With r2SCAN meta-GGA, we obtain for FrInSe2 (R-3m) a reciprocal of the direction-averaged inverse hole effective mass of 0.614 m0.

With HSE06 hybrid DFT, we obtain for Ni₃Sb (I4/mmm, tetragonal) (remark: without LO-TO splitting) a top zone-centre optical mode of 260 cm-1.

Calculations on Be4CdTe5 (I-4m2) (+1.6% uniaxial strain along [001]) with r2SCAN meta-GGA yield an energy difference ΔE with respect to the unstrained lattice of 1.365 meV/atom and a uniaxial stress σ (positive in tension) of 1.111 GPa.

With MACE-MPA-0 (machine-learned potential), we obtain for Ca₂SnGeSe₄ (P2/m, monoclinic) (biaxially strained by -0.75% in the (001) plane) (remark: without LO-TO splitting) a top zone-centre optical mode of 202 cm-1.

With HSE06 hybrid DFT, we obtain for Nb₃Mo₂Rh (P4/mmm, tetragonal) a N(E) within ~0.2 eV of EF of 0.447 states/eV per atom.

Calculations on ThCr2Si2-type BaRu₂As₂ (I4/mmm, tetragonal) with DFT (PBEsol) yield a mean atomic volume of 20.7 Å³ per atom.

Calculations on VAuAl (P6₃/mmc, hexagonal) with HSE12 (remark: not the ground state) yield a computed VBM–CBM gap of 0.00 eV.

With DFT-LDA, we obtain for Ni₂Ag₃ (R3̄m, rhombohedral) (remark: doubtful: it includes the strain energy of another functional's geometry) a heat of formation of 0.31 eV per atom.

Calculations on ordered GaAs₀.₂₅P₀.₇₅ (I4̄2m, tetragonal) with DFT (PBEsol) yield a computed min. direct gap of 1.388 eV.

With HSE06 hybrid DFT, we obtain for NbV₃Ni₈ (Immm, orthorhombic) (biaxially strained by -0.5% in the (001) plane) a computed VBM–CBM gap of 0.00 eV.

Calculations on PbGe3Sn2S2Se4 (Amm2) with HSE06 hybrid DFT (remark: doubtful: it includes the strain energy of another functional's geometry) yield a mixing energy relative to Pb₂SnSSe₂ and Ge₂SnSSe₂ in the I4mm structure of 0.626 meV/atom.

With DFT-LDA, we obtain for ZrMo₃Ge₂ (I4mm, tetragonal) (fixed ZrTi₃Ge₂ cell) a N(E) within ~0.2 eV of EF of 0.980 states/eV per atom.

Calculations on KLuO2 (P63/mmc) with MACE-MPA-0 (machine-learned potential) yield a B0 of 86 GPa.

With SCAN, we obtain for Pd₂Cu₂Zn (I4/mmm, tetragonal) (fixed Pd₂Au₂Zn cell) a N(E) within ~0.2 eV of EF of 0.306 states/eV per atom.

Calculations on Li2H6S3O (Cm) with RPA@r2SCAN yield a heat of formation of -0.67 eV per atom.

Calculations on Lu2Sc2S3O4 (Amm2) with MACE-MPA-0+D3(BJ) (machine-learned potential) yield a B0 of 106 GPa.